Computed values

Formula  Space group  Functional  Result
Zn₅Be₄Fe₃Si₆O₂₄  P1, triclinic  r2SCAN+U  volumetric mass density 3.83 g/cm³; energy relative to the most stable decomposition products 22 meV atom⁻¹
Ca₂Zn₁₇  R3̄m, rhombohedral  r2SCAN  volumetric mass density 6.60 g/cm³; energy relative to the most stable decomposition products 14 meV atom⁻¹; cohesive energy 1.73 eV/atom; DOS at the Fermi level 0.30 per eV per atom